Calculated properties

Compound	Space group	System	Functional	Remark	Result
NbCoSe4	P-6m2, hexagonal	-	rev-vdW-DF2	-	density of states within about 0.2 eV of the Fermi level 0.798 states/eV per atom
TaAuLiCl6	R3, rhombohedral	under 1 GPa pressure	LDA	-	density of states within about 0.2 eV of the Fermi level 0.614 states/eV per atom
Ga4InP2Sb3	R3m, rhombohedral	-	r2SCAN+rVV10	doubtful	density of states within about 0.2 eV of the Fermi level 0.022 states/eV per atom
SnIn4Ag3	Pm, monoclinic	-	PBEsol	-	density of states within about 0.2 eV of the Fermi level 0.377 states/eV per atom
1T-lithium titanium disulfide	P-3m1, trigonal	-	revTPSS	-	density of states within about 0.2 eV of the Fermi level 0.497 states/eV per atom; mean Fermi velocity 3.822 10⁵ m/s
Pd2SrGe2	I4/mmm, tetragonal	under 8 GPa pressure	PBEsol	-	density of states within about 0.2 eV of the Fermi level 0.570 states/eV per atom
LiCu2	P-3m1	-	PBEsol	-	density of states within about 0.2 eV of the Fermi level 0.290 states/eV per atom; mean Fermi velocity 9.366 10⁵ m/s; shear modulus (Hill average) 36.94 GPa; Young's modulus (Hill average) 97.80 GPa; elastic constant C11 184.6 GPa; elastic constant C12 79.29 GPa
W (tungsten)	Im-3m, cubic	-	PBE	-	density of states within about 0.2 eV of the Fermi level 0.449 states/eV per atom; mean Fermi velocity 7.865 10⁵ m/s